Simulation summary

Task: estimate the ωB97M-V//r2SCAN+rVV10 result for CO adsorbed on bare 4H-SiC(11-20) (coverage 0.93 per nm², intact) (remark: the same calculation in r2SCAN+rVV10 missed its lab check).
Answer: adsorption energy (negative if bound) -1.02 eV

Q: What does RPBE//rev-vdW-DF2 give for the reaction Al(N(CH3)2)Cl* → AlCl* + N(CH3)2* on Al/Cu-terminated η2-CuAl(001) (axes b < c < a)?
A: The activation barrier from the adsorbed reactant is 1.09 eV.

Task: estimate the rev-vdW-DF2 result for the band of the bend of CH bonded to two C and Pt (mixed with the C-C stretch of CH bonded to two C and Pt; the highest in wavenumber of 6 such; one mode per cell) at the reacting site after the step Pt(MeCp)Me3 → C9H15Pt* + H* (Pt(MeCp)Me3 dissociates at a C-H bond of the ring's methyl) on Ir(111), with a quarter layer of O in fcc hollows (2×2) (1.0 nm² cell) (remark: not checked against measurements; the product may have lower forms).
Answer: infrared intensity (per cell, field normal to the surface) 0.1 km/mol

Task: estimate the B2GP-PLYP-D3(BJ)//ωB97X-D3(BJ) result for gaseous WCp(CO)2 (name: dicarbonyl(cyclopentadienyl)tungsten) (remark: this method's mean absolute error is over its lab check's limit; a ground state's spin is unsure).
Answer: adiabatic electron affinity 1.82 eV

Task: estimate the GGA-PBEsol result for the band of the bend of CH bonded to two C and Ru (the 5th highest in wavenumber of 7 such; one mode per cell) at the reacting site after the step C5H5* → C5H4* + H* (earlier: Cp is adsorbed alone) on Ru(0001) (clean) (1.0 nm² surface cell) (remark: not checked against measurements; the product may have lower forms).
Answer: infrared intensity (per cell, field normal to the surface) 0.0 km/mol

Q: What does GGA-PBEsol give for the band of the symmetric Ge-Si stretch of SiH2 bonded to two Ge (one mode per cell) at the reacting site before the step SiH2* → Si* + H2(g) (bridging the two atoms of one dimer (Ge and Ge)) on otherwise H-terminated Si(001)(2×1) capped by a single Ge layer (2.4 nm² surface cell) (remark: not checked against measurements; rough, from few k-points)?
A: The infrared intensity (per cell, summed over both in-plane directions) is 0.0 km/mol.

Q: What does ωB97X-D3(BJ) give for the saddle point for the gas-phase Ta(CH3)3Cl2 + CH3OH → Ta(CH3O)(CH3)3Cl + HCl protonolysis reaction (reaction path with spin multiplicity 1)?
A: The magnitude of the imaginary frequency is 703 cm-1 and the total Hirshfeld charge on the first reactant's atoms is -0.09 e.

Q: What does B3LYP-D4/C-PCM give for the second transition state in the aqueous cleavage of the Si-C bond of Si(OH)3-CH2Si(OH)3 (a cluster model of SiC or SiCO) by water (3 further explicit waters, in pure water, associative path; at this point: Si-C breaks and 3 H transfers)?
A: The Si-C distance (bond to the leaving group) is 2.802 Å and the magnitude of the imaginary frequency is 184 cm-1.

Task: estimate the LDA on r2SCAN+rVV10 geometries result for a substrate-free HfO2 film with a thickness of 6 cation layers, cut parallel to the (100) plane of the polar Pca21 crystal (Ba-doped in the outermost cation plane, 1 Hf replaced and 1 O removed per 1×2 cell of 51 Å², no adsorbates, polar axis c) (remark: the same calculation in r2SCAN+rVV10 missed its lab check; the doped film is only metastable).
Answer: segregation energy from the film's middle (negative if favorable) -2.985 eV per Ba

Task: estimate the r2SCAN+rVV10//rev-vdW-DF2 result for the reaction Cu(hfac)2* → Cu(hfac)* + hfac* on Al-terminated θ-CuAl2(001) precovered with 10.9 H per nm² (1.83 nm² cell, hfac: hexafluoroacetylacetonate) (remark: the same calculation in rev-vdW-DF2 missed its lab check on clean surfaces' barriers; the saddle has no imaginary mode on a rigid slab; the surface itself rearranges; the layer rearranges into a higher form than its reference, and a lower one may exist).
Answer: energy of the transition state relative to the gas-phase reactant -4.88 eV and energy of the transition state less that on the clean surface, both relative to the gas 1.09 eV

Task: estimate the PBE0-D3(BJ)/SMD//B3LYP-D4 result for the aqueous oxidation of the Si-H bond of Si(SiH3)3-H (a cluster model of silicon) by HO2⁻ (6 further explicit waters, etchant at 1 mol/L, an alternative to the lowest path found, multistep oxidation) (remark: this method missed its lab check).
Answer: Gibbs energy barrier at 25 °C (largest rise from the reactants or any minimum reached first) 87.7 kJ/mol

Q: What does r²SCAN give for the sulfur–vacancy complex (S(O)–V(Ga)) in beta-gallium sesquioxide [C2/m] (with the Ga site 4-coordinated by O (⟨d⟩ = 1.84 Å) and the O site 3-coordinated by Ga (⟨d⟩ = 1.91 Å), net spin moment 1 μ_B at q = -2, 0 μ_B at q = -3) (remark: one charge is never the lowest (negative U); the host also self-traps holes; from an extrapolated curve; such barriers missed their lab check, and real ones can be far lower)?
A: The classical capture barrier from the configuration-coordinate curves (hole capture at charge -3) is 0.72 eV.

Q: What does r2SCAN ΔSCF on r2SCAN+rVV10 geometries give for an N atom (bonded to N and 3 Ti of the surface) of adsorbed atomic N on NH-terminated TiN(111) (1 ML of NH on the sites of the next N layer) (adsorbate coverage of 1.08 per nm²) (remark: not checked against measurements; an idealized termination; a bond of the surface opens)?
A: The core-level N 1s binding-energy shift (relative to N bonded to 3 H in gaseous NH3, after adding the adsorbate-free surface's work function) is -5.61 eV, the initial-state part of the N 1s shift (relative to N bonded to 3 H in gaseous NH3, after adding the adsorbate-free surface's work function) is -0.45 eV and the final-state (screening) part of the N 1s shift (relative to N bonded to 3 H in gaseous NH3, after adding the adsorbate-free surface's work function) is -5.16 eV.

Task: estimate the r²SCAN result for an O atom (bonded to 2 In and 2 Zn; 3.35 Å from the defect) at an O vacancy holding one H (charge +1; as H on metal; the missing O was bonded to 3 In; nearest metals In at 2.1 Å, In at 2.2 Å, In at 2.6 Å, Ga at 2.7 Å and Ga at 3.2 Å) in In-Ga-Zn oxide (amorphous, 2:1:3 metal atomic ratio) (remark: not checked against measurements; a learned potential made the glass; without the cell's charged background, about 0.2 eV higher per unit of positive charge; with the core hole its sign may differ).
Answer: initial-state O 1s binding-energy shift (relative to its element's mean in the defect-free film) -0.12 eV and initial-state O 1s binding-energy shift (relative to the same atom without the defect) 0.10 eV

Task: estimate the r²SCAN result for a Zn atom (bonded to 4 O; 3.48 Å from the defect) at an O vacancy holding one H (charge +1; as H on metal; the missing O was bonded to 4 Zn; nearest metals Zn at 1.9 Å, Zn at 1.9 Å, Zn at 2.4 Å, Zn at 3.1 Å and Zn at 3.2 Å) in a-InZnO (In:Zn = 1:2) (remark: not checked against measurements; a learned potential made the glass; without the cell's charged background, about 0.2 eV higher per unit of positive charge; with the core hole its sign may differ).
Answer: initial-state Zn 1s binding-energy shift (relative to its element's mean in the defect-free film) 0.23 eV and initial-state Zn 1s binding-energy shift (relative to the same atom without the defect) 0.14 eV

Task: estimate the HSE result for a single Ge vacancy in the near-interface region of GeO2 on (001)-oriented Ge (depth 5.1 Å in Ge (interface 1), site coordinated by 4 Ge) (remark: one site in one model; this method missed its lab check).
Answer: isotropic Ge-73 hyperfine coupling of the atom with the most spin (charge state +1) -138.4 MHz